First-principles data

Compound, Space group, Theory, Result
Sr2Rh2GeSi, P4mm, DFT-HSE06, density of states within about 0.2 eV of the Fermi level 0.421 states/eV per atom
LaAgTe2, "P2_12_12_1, no. 19", DFT-HSE06, volume 33 Å³ per atom
Sc4Ga7Si, "Cm, no. 8", PET-OMAD-S (machine-learned potential), volume 18 Å³ per atom
ZrTiHf2O8, "Immm, no. 71", DD-RSH-CAM+SOC, computed smallest direct gap 5.612 eV